Task: estimate the PET-MAD-S 1.6 (machine-learned potential) result for a neutral Sb-on-Ca antisite in CaScSb (I4/mmm) (30-atom cell, from the pure elements).
Answer: formation enthalpy 1.70 eV

Q: What does LDA give for the (100) surface of YScSb2 (Pmmn) (8.4 Å film)?
A: The work function is 4.32 eV.

Q: What does r²SCAN give for Al6N2P3As (No. 8)?
A: The crystal density is 2.955 g/cm3, the average distance from each atom to its closest neighbor is 2.101 Å, the cell parameter a is 6.243 Å, the lattice constant b is 10.84 Å, the lattice parameter c is 6.280 Å and the angle between the a and c axes of the conventional cell is 109.0 degrees.

Task: estimate the PBEsol result for a (001) surface slab of gadolinium phosphide (thickness ~8 Å, Y replacing the outermost Gd atoms).
Answer: magnetic moment per atom 1.17 μB/atom

Q: What does HSE06 give for NaMg2AlS4 (No. 121)?
A: The cell volume per atom is 22.8 A^3/atom.

Task: estimate the HSE06 result for a (110) surface slab of MgInSnBi (thickness ≈ 7 Å, indices referred to the ordered cell, Tl substituted for the outermost In).
Answer: calculated E_gap 0.00 eV

Q: What does SOGGA give for the (010) face of NaMn3O6 (No. 12) (d_slab = 16.9 Å)?
A: The highest spin magnetic moment among all atomic sites is 3.539 Bohr magnetons.

Task: estimate the HSE06 result for the (11-20) face of KIrSe2 (No. 166) (d_slab = 7.7 Å).
Answer: calculated E_gap 1.18 eV

Q: What does HISS give for the (010) face of V3Cu (No. 65) (d_slab = 5.8 Å) (remark: doubtful: it includes the strain energy of another functional's geometry)?
A: The surface energy per unit area is 2.55 J m-2.

Task: estimate the r²SCAN result for rubidium incorporated on the barium sublattice (site 1 of 2) in Ba2WO5 (No. 62) (1 out of 8).
Answer: cell spin magnetic moment 1 Bohr magnetons and highest spin magnetic moment among all atomic sites 0.233 Bohr magnetons

Q: What does HSE06 give for silver incorporated on the yttrium sublattice in Y3ScO6 (No. 148) (1 out of 12)?
A: The substitution energy is 11.14 eV.

Q: What does PBEsol give for the (010) face of VNbO4 (No. 35) (d_slab = 10.0 Å)?
A: The DOS near EF (about ±0.2 eV) is 0.450 states/eV per atom, the spin polarization around the Fermi energy is 90.02 % and the highest spin magnetic moment among all atomic sites is 1.383 Bohr magnetons.